DFT results

r²SCAN run on Ba2Sr2Hg3Ga [Pm, #6], 2/2 superlattice finished: mean nearest-neighbour (NN) distance of strontium for a coordination number of 7 = 3.370 Å, mean nearest-neighbour (NN) distance of barium for a coordination number of 7 = 3.575 Å